DFT results

* orthorhombic GaIrHf in Pnma, no. 62: r²SCAN average Bader volume per Hf atom 13.4 Å^3, average Bader volume per Ir atom 23.9 Å^3, average Bader volume per Ga atom 13.5 Å^3